LAK predicts that PbHfO₂S [#123] has an E_f of -2.33 eV per atom.

r2SCAN gives Ru₃NiGeSi₃ [#6] an E_f of -0.50 eV per atom.

PBE predicts that an isolated sheet of Sb₂Se₃ has an E_f of -0.25 eV per atom.

AM05 gives BeCdZnSe₃ [#156] (remark: doubtful: it includes the strain energy of another functional's geometry) an E_f of -0.59 eV per atom.